Simulation summary

Q: What does r²SCAN+U give for CaMnP4O12 (C2/c)?
A: The mean Bader basin volume V_Bader of Ca is 12.0 Å³, the mean Bader basin volume V_Bader of Mn is 9.8 Å³, the mean Bader basin volume V_Bader of P is 2.9 Å³ and the mean Bader basin volume V_Bader of O is 16.8 Å³.

Q: What does r2SCAN give for Np2S3 (Pnma)?
A: The mean Bader basin volume V_Bader of Np is 20.4 Å³ and the mean Bader basin volume V_Bader of S is 24.8 Å³.

Q: What does r2SCAN give for Li2BiIrO6 (R3)?
A: The mean Bader basin volume V_Bader of Li is 2.9 Å³, the mean Bader basin volume V_Bader of Bi is 14.6 Å³, the mean Bader basin volume V_Bader of Ir is 10.9 Å³ and the mean Bader basin volume V_Bader of O is 12.9 Å³.

Q: What does r2SCAN give for Mg14VZn (Amm2)?
A: The mean Bader basin volume V_Bader of Mg is 14.2 Å³, the mean Bader basin volume V_Bader of V is 54.0 Å³ and the mean Bader basin volume V_Bader of Zn is 37.2 Å³.

Task: estimate the r2SCAN result for TlTiO(PO4) (Pnna).
Answer: mean Bader basin volume V_Bader of Tl 28.8 Å³, mean Bader basin volume V_Bader of Ti 6.9 Å³, mean Bader basin volume V_Bader of P 2.8 Å³ and mean Bader basin volume V_Bader of O 14.5 Å³

Q: What does r2SCAN give for ZrVMo (Imma)?
A: The mean Bader basin volume V_Bader of Zr is 15.5 Å³, the mean Bader basin volume V_Bader of V is 14.6 Å³ and the mean Bader basin volume V_Bader of Mo is 22.0 Å³.

Task: estimate the r2SCAN result for Sc6ZnAl3 (P21/m).
Answer: mean Bader basin volume V_Bader of Sc 13.8 Å³, mean Bader basin volume V_Bader of Zn 29.0 Å³ and mean Bader basin volume V_Bader of Al 30.2 Å³

Task: estimate the r2SCAN result for Zr3NbZn2 (Cmmm).
Answer: mean Bader basin volume V_Bader of Zr 17.1 Å³, mean Bader basin volume V_Bader of Nb 22.9 Å³ and mean Bader basin volume V_Bader of Zn 20.3 Å³

Task: estimate the r2SCAN result for CoRu2Al3 (P4/mmm).
Answer: mean Bader basin volume V_Bader of Co 17.5 Å³, mean Bader basin volume V_Bader of Ru 21.7 Å³ and mean Bader basin volume V_Bader of Al 5.1 Å³

Q: What does r²SCAN+rVV10 give for Sr8PdCu2 (C2/m)?
A: The mean Bader basin volume V_Bader of Sr is 41.3 Å³, the mean Bader basin volume V_Bader of Pd is 53.0 Å³ and the mean Bader basin volume V_Bader of Cu is 43.7 Å³.

Task: estimate the r2SCAN result for NaCa2PuS4 (P2/m).
Answer: mean Bader basin volume V_Bader of Na 9.0 Å³, mean Bader basin volume V_Bader of Ca 13.4 Å³, mean Bader basin volume V_Bader of Pu 20.7 Å³ and mean Bader basin volume V_Bader of S 32.4 Å³

Q: What does r2SCAN give for Ba4NpN5 (I4)?
A: The mean Bader basin volume V_Bader of Ba is 25.8 Å³, the mean Bader basin volume V_Bader of Np is 16.0 Å³ and the mean Bader basin volume V_Bader of N is 17.1 Å³.